Computed values

## Ta-W-Mn compound Ta$_2$WMn (Pmma)
r²SCAN results
lattice constant a: 4.467 Å
lattice constant b: 3.139 Å
lattice constant c: 8.874 Å
density: 16.03 g/cm³
mean distance to the nearest neighbour: 2.659 Å
shortest distance between two atoms: 2.608 Å